Simulation summary

At the HSE level, MgFe<sub>2</sub>PdO<sub>6</sub> (R3, no. 146) shows a formation energy from the elements of -1.50 eV atom⁻¹.

At the r²SCAN level, HoRu2SiC (Cmcm, no. 63) (remark: 4f moments left out) shows a net magnetization of 0.00 μB per atom.

According to r2SCAN+U, K2CoV2O7 (P-421m) (remark: the magnetic order is undecided) has a net magnetization of 0.25 μB per atom.

According to r2SCAN+rVV10, Y<sub>4</sub>Cu<sub>2</sub>AuSb<sub>8</sub> (I-42m, no. 121) has a K<sub>0</sub> of 76 GPa.